Q: What does r²SCAN+rVV10 give for the band of the Si-O stretch of OH bonded to Hf and Si (one mode per cell) at the reacting site after the step O-H* + HfCl4 → O-HfCl3* + HCl on α-quartz SiO₂(0001) (9.7 geminal silanols nm⁻²) (simulation cell of 1.4 nm²) (remark: the product may have lower forms)?
A: The mean internuclear distance r of the bonds taking part in the stretch is 1.674 Å and the k_∥ (Cartesian, interatomic, along the bond) is 18.5 eV/Å².

Q: What does DFT (PBEsol) give for the band of the antisymmetric N-H stretch of NH2 bonded to Mo and N (one mode per cell) at the reacting site after the step N2H4 → NHNH2* + H* (N2H4 dissociates at a bond to H) on Mo(110), with half a layer of O in threefold hollows (2×1) (1.1 nm² cell) (remark: the product may have lower forms)?
A: The mean internuclear distance r of the bonds taking part in the stretch is 1.032 Å.

Q: What does r²SCAN+rVV10 give for the band of the symmetric C-H stretch of CH3 bonded to C (one mode per cell) at the reacting site before the step Et* → CH2=CH2* + H* (earlier: Et is adsorbed alone) on uncovered (0001) face of ruthenium (simulation cell of 1.0 nm²)?
A: The mean internuclear distance r of the bonds taking part in the stretch is 1.095 Å and the k_∥ (Cartesian, interatomic, along the bond) is 29.3 eV/Å².

Q: What does DFT (PBEsol) give for the band of the antisymmetric C-H stretch of CH3 bonded to Al (4 modes per cell) at the reacting site after the step O-H* + AlMe3 → O-AlMe2* + CH4 on amorphous InGaZnO₄ with 6.9 OH/nm² (simulation cell of 1.2 nm²) (remark: one small patch, and a learned potential made the glass; the product may have lower forms)?
A: The mean internuclear distance r of the bonds taking part in the stretch is 1.107 Å.

Task: estimate the r²SCAN+rVV10 result for the band of the Si-Si stretch of SiH3 bonded to Si (mixed with the Si-Si stretch of SiH2 bonded to two Si; motion of the slab's own bonds; one mode per cell) at the reacting site before the step Si2H5* → SiH* + SiH4(g) (at two bonded surface atoms (Si-Si2H5 and Si-H)) on otherwise H-covered Si(110) (1.3 nm² cell).
Answer: mean internuclear distance r of the bonds taking part in the stretch 2.340 Å and k_∥ (Cartesian, interatomic, along the bond) 9.3 eV/Å²

Task: estimate the r²SCAN+rVV10 result for the band of the Al-O stretch of OH bonded to two Al (mixed with the Al-O stretch of OH bonded to two Al and Ti; the lower in wavenumber of 2 such; one mode per cell) at the reacting site after the step O-SiMe3* + TiCl4 → O-TiCl3* + SiMe3Cl (earlier: SiMe3(NMe2) binds at O-H and loses NMe2 as HNMe2) on hydroxylated α-Al₂O₃(0001) surface with 15.3 bridging OH groups per nm² (simulation cell of 1.4 nm²) (remark: the product may have lower forms).
Answer: mean internuclear distance r of the bonds taking part in the stretch 1.836 Å and k_∥ (Cartesian, interatomic, along the bond) 9.1 eV/Å²

Task: estimate the DFT (PBEsol) result for the band of the N-H stretch of weakly hydrogen-bonded NH bonded to two Si (2 modes per cell) at the reacting site before the step N-H* + SiCl4 → N-SiCl3* + HCl on (0001)-oriented β-Si₃N₄ with 6.0 NH₂ and 6.0 NH surface species per nm² (simulation cell of 1.5 nm²).
Answer: mean internuclear distance r of the bonds taking part in the stretch 1.040 Å

Task: estimate the rev-vdW-DF2 result for the band of the Hf-Cl stretch of Cl bonded to Hf (one mode per cell) at the reacting site after the step MoCl5 → MoCl4* + Cl* on clean (1̄11) surface of HfO₂ in the monoclinic phase (simulation cell of 1.3 nm²) (remark: the product may have lower forms).
Answer: mean internuclear distance r of the bonds taking part in the stretch 2.407 Å

Task: estimate the r²SCAN+rVV10 result for the band of the Mo-O stretch of O bonded to Ir and Mo (one mode per cell) at the reacting site after the step MoO2Cl* → MoO2* + Cl* (earlier: MoO2Cl2 dissociates at its bond to Cl) on uncovered (111) face of iridium (simulation cell of 1.0 nm²) (remark: the product may have lower forms).
Answer: mean internuclear distance r of the bonds taking part in the stretch 1.802 Å and k_∥ (Cartesian, interatomic, along the bond) 27.2 eV/Å²